Simulation summary

Calculations on monoclinic ScBiO4 [No. 13] with r2SCAN (remark: without LO-TO splitting) yield a top zone-centre optical mode of 674 cm⁻¹.